DFT results

Calculations on TiAgF6 (#2) (biaxially strained by +1.5% in the (001) plane) with r2SCAN yield a total magnetic moment per atom of 0.1 μ_B/atom.